First-principles data

Calculations on BaMg₂Si₂O₇ in C2/c ([100] axis strained uniaxially by +2%) with DD-r2SCANH yield a computed band gap of 8.52 eV.
With DFT-HSE06, we obtain for IrCu in I41/amd a computed band gap of 0.00 eV.